Calculated properties

With HSE06 (partly with r2SCAN force constants) + T-matrix and Boltzmann transport, we obtain for manganese at the carbon position in 4H-SiC (4H polytype, quasi-cubic (k) C site, charge +2, 3 unpaired electrons, Mn relaxed off the site, like an interstitial beside a vacancy, no free-carrier scattering, 1e20 defects/cm³) (remark: the same calculation in r2SCAN missed its lab check on dopants that give free carriers; the defect's scattering is probably a little low; leaves out scattering by the defect's spin or reorientation; from a small supercell, whose images affect the defect strongly) an average rate of phonon scattering by defects at 2 THz from bond-stiffness changes alone of 0.49 ns⁻¹, an average rate of phonon scattering by defects at 3 THz from bond-stiffness changes alone of 3.7 ns⁻¹, an average rate of phonon scattering by defects at 4 THz from bond-stiffness changes alone of 26 ns⁻¹, an average rate of phonon scattering by defects at 6 THz from bond-stiffness changes alone of 120 ns⁻¹, an average rate of phonon scattering by defects at 8 THz from bond-stiffness changes alone of 190 ns⁻¹ and an average rate of phonon scattering by defects at 12 THz from bond-stiffness changes alone of 160 ns⁻¹.